{"compound": "Rh2GeTe2", "space_group": "P-3m1", "method": "r²SCAN+rVV10", "crystal density [g/cc]": 8.37, "decomposition energy (negative if stable) [meV atom⁻¹]": 182, "crystal binding energy relative to isolated atoms [eV/atom]": 4.48, "DOS at the Fermi level [per eV per atom]": 0.52}
{"compound": "Tl₂HfI₆", "space_group": "Fm3̄m", "method": "GGA-PBE", "crystal density [g/cc]": 5.78, "decomposition energy (negative if stable) [meV atom⁻¹]": 30, "crystal binding energy relative to isolated atoms [eV/atom]": 2.81}
{"compound": "Ba2EuSbO6", "space_group": "R-3", "method": "r²SCAN", "crystal density [g/cc]": 6.95, "decomposition energy (negative if stable) [meV atom⁻¹]": -109, "crystal binding energy relative to isolated atoms [eV/atom]": 5.33, "expt.": "Ba2EuSbO6 (Fm-3m): density = 6.996 g/cm³"}
{"compound": "TeBr₂", "space_group": "P2₁/c", "method": "r²SCAN+rVV10", "crystal density [g/cc]": 4.90, "decomposition energy (negative if stable) [meV atom⁻¹]": 93, "crystal binding energy relative to isolated atoms [eV/atom]": 2.07, "expt.": "TeBr2 (phase not stated): density = 5.24 g/cm³"}
{"compound": "Rb₃BiF₆", "space_group": "R3", "method": "r²SCAN", "crystal density [g/cc]": 4.38, "decomposition energy (negative if stable) [meV atom⁻¹]": 12, "crystal binding energy relative to isolated atoms [eV/atom]": 3.80}
{"compound": "In₂TiBr₆", "space_group": "R3̄", "method": "r²SCAN+rVV10", "crystal density [g/cc]": 4.70, "decomposition energy (negative if stable) [meV atom⁻¹]": 11, "crystal binding energy relative to isolated atoms [eV/atom]": 3.21}
{"compound": "SmCrSe3", "space_group": "Pnma", "method": "r²SCAN", "crystal density [g/cc]": 6.77}
{"compound": "NaCrPO4", "space_group": "Fdd2", "method": "r²SCAN+U", "crystal density [g/cc]": 3.52, "decomposition energy (negative if stable) [meV atom⁻¹]": 43}
{"compound": "Sr₂Pd₂Cd", "space_group": "Immm", "method": "r²SCAN", "crystal density [g/cc]": 6.52, "decomposition energy (negative if stable) [meV atom⁻¹]": -6, "DOS at the Fermi level [per eV per atom]": 0.44}
{"compound": "Rb₂AgInBr₆", "space_group": "P2₁/c", "method": "r²SCAN+rVV10", "crystal density [g/cc]": 4.60, "decomposition energy (negative if stable) [meV atom⁻¹]": -1, "crystal binding energy relative to isolated atoms [eV/atom]": 2.96}
{"compound": "La5NiGa2", "space_group": "Fmmm", "method": "r²SCAN", "crystal density [g/cc]": 6.53, "decomposition energy (negative if stable) [meV atom⁻¹]": 30, "crystal binding energy relative to isolated atoms [eV/atom]": 4.16, "DOS at the Fermi level [per eV per atom]": 0.90}
{"compound": "YCu₃S₃", "space_group": "R3̄", "method": "r²SCAN", "crystal density [g/cc]": 5.10, "decomposition energy (negative if stable) [meV atom⁻¹]": -3, "crystal binding energy relative to isolated atoms [eV/atom]": 4.54, "expt.": "YCu3S3 (trigonal, P-3): density = 4.7 g/cm³ (pycnometric)"}
{"compound": "Rb₃CuZrS₄", "space_group": "P2₁", "method": "r²SCAN", "crystal density [g/cc]": 3.23, "crystal binding energy relative to isolated atoms [eV/atom]": 4.04}
{"compound": "Rb₄K₂Kr₃Te₃", "space_group": "I4/mmm", "method": "r²SCAN", "crystal density [g/cc]": 3.62, "decomposition energy (negative if stable) [meV atom⁻¹]": 40, "crystal binding energy relative to isolated atoms [eV/atom]": 1.85}
{"compound": "Hg₄CdSeS₄", "space_group": "C2", "method": "r²SCAN", "crystal density [g/cc]": 7.40, "crystal binding energy relative to isolated atoms [eV/atom]": 2.06}
{"compound": "Cs₂Zn₃TeS₃", "space_group": "Cc", "method": "r²SCAN+rVV10", "crystal density [g/cc]": 4.62, "decomposition energy (negative if stable) [meV atom⁻¹]": 30, "crystal binding energy relative to isolated atoms [eV/atom]": 3.12}
{"compound": "NiMnVO₅", "space_group": "C2/c", "method": "PBE+U", "crystal density [g/cc]": 4.09}
{"compound": "AuBe5-type ZrNi5", "space_group": "F-43m", "method": "r²SCAN", "crystal density [g/cc]": 8.70, "decomposition energy (negative if stable) [meV atom⁻¹]": 0, "crystal binding energy relative to isolated atoms [eV/atom]": 5.11, "DOS at the Fermi level [per eV per atom]": 0.66}
{"compound": "DyMg₃", "space_group": "P6₃/mmc", "method": "GGA-PBE", "crystal density [g/cc]": 3.90, "decomposition energy (negative if stable) [meV atom⁻¹]": 7, "DOS at the Fermi level [per eV per atom]": 0.84}
{"compound": "Sr₂PuRuO₆", "space_group": "I4/m", "method": "r²SCAN", "crystal density [g/cc]": 7.38, "decomposition energy (negative if stable) [meV atom⁻¹]": 41, "crystal binding energy relative to isolated atoms [eV/atom]": 5.70}
{"compound": "Sr(OH)₂", "space_group": "Cmc2₁", "method": "r²SCAN+rVV10", "crystal density [g/cc]": 3.44, "crystal binding energy relative to isolated atoms [eV/atom]": 4.40}
{"compound": "ilmenite-type LiAsO3", "space_group": "R-3", "method": "GGA-PBE", "crystal density [g/cc]": 4.31, "decomposition energy (negative if stable) [meV atom⁻¹]": -23, "crystal binding energy relative to isolated atoms [eV/atom]": 4.34, "expt.": "LiAsO3 (C2/c): density = 3.66 g/cm³ (single crystal, pycnometry)"}
{"compound": "Rb₃LiPb₂O₆", "space_group": "C2/m", "method": "r²SCAN+rVV10", "crystal density [g/cc]": 6.83, "decomposition energy (negative if stable) [meV atom⁻¹]": 14, "crystal binding energy relative to isolated atoms [eV/atom]": 3.73}
{"compound": "LaCoGe₃", "space_group": "I4mm", "method": "GGA-PBE", "crystal density [g/cc]": 7.29, "decomposition energy (negative if stable) [meV atom⁻¹]": -73, "crystal binding energy relative to isolated atoms [eV/atom]": 4.70, "DOS at the Fermi level [per eV per atom]": 0.39}